We ran PBEsol on the (100) face of tetragonal hafnia (7.1 Å film) and found that its electron affinity χ is 2.10 eV. When HfO2 (phase not stated) is measured, the electron affinity is 2.5 eV.
We ran LDA on the (110) surface of anatase TiO2 [I41/amd] (5.3 Å film) and found that its electron affinity χ is 4.71 eV. In the lab, TiO2 (anatase, I41/amd) shows an electron affinity of 4.2 eV.
When an ultrathin sheet of monoclinic BiSbTe3 [P2/m, monoclinic] (1 layer) is calculated with HSE06, the electron affinity χ is 4.17 eV.
We ran LDA on a sheet of 1T-HfS2 [P-3m1] (3 layers) and found that its electron affinity χ is 5.56 eV.
When an ultrathin sheet of rhombohedral cadmium chloride [R-3m, rhombohedral] (3 layers) is calculated with PBE+D3(BJ), the electron affinity χ is 4.31 eV.
When the (11-20) surface of AlBNP [P3m1] (6.3 Å film) is calculated with r2SCAN, the electron affinity χ is 3.18 eV.
When the (110) surface of chalcopyrite ZnSiP2 [I-42d] (9.5 Å film) is calculated with PBEsol, the electron affinity χ is 4.69 eV.
When a sheet of WMoO4 [Cm] (2 layers) is calculated with HSE06@PBE, the electron affinity χ is 4.98 eV.
We ran HSE06 on Ge replacing Ga in a sheet of gallium(II) sulfide (1 in 18) and found that its electron affinity χ is 3.77 eV.
We ran PBEsol+D3(BJ) on the (0001) face of rh-indium(III) oxide (4.8 Å film) and found that its electron affinity χ is 4.45 eV. As measured, In2O3 (Ia-3) has an electron affinity of 4.5 eV.
When a sheet of Sb2S3 [R-3m] (3 layers) is calculated with PBE+D3(BJ), the electron affinity χ is 5.12 eV.
When a (110) slab of aluminum nitride (about 9 Å thick) is calculated with PBE0@PBE, the electron affinity χ is 2.87 eV.